Simulation summary

With rev-vdW-DF2, we obtain for ScB3N4 (C2/m) a ρ of 3.174 g/cm3, an average distance from each atom to its closest neighbor of 1.534 Å, an a of 11.40 Å, a b-axis length of 2.579 Å, a c lattice constant of 9.877 Å and a lattice angle β of the conventional cell of 105.9 °. With DFT-PBE, we obtain for NbP (I4_1md) an atomic volume of 16.0 Å3/atom. With DFT-PBEsol, we obtain for Nb2VN3 (P-6m2) (+1.2% biaxial strain parallel to (0001)) an atomic volume of 10.1 Å3/atom. With DFT-r2SCAN, we obtain for MgTi11Si8 (P4/m) (-0.8% biaxial strain parallel to (001)) a calculated energy band gap of 0.00 eV.